Calculated properties

PBEsol run on ScAsO4 (space group I-4), on the lattice of ScPO4 (remark: doubtful) finished: mean As-site bond distance (CN = 4) = 1.697 Å
PBE run on In₈As₅Sb₃ (space group #6) finished: mean As-site bond distance (CN = 4) = 2.713 Å